DFT results

According to r²SCAN, Gd₂Mn₂Ni₅Cu₃ (110) in No. 36 has a surface energy γ of 1.78 J m-2.
At the r²SCAN level, GaO (001) in No. 61 shows a surface energy γ of 1.08 J m-2.
At the r2SCAN+rVV10 level, RbAuH₃ (101) in No. 139 shows a surface energy γ of 0.36 J m-2.
At the r²SCAN level, Gd₂Si₂O₇ (331) in No. 227 (remark: may be polar) shows a surface energy γ of 1.04 J m-2.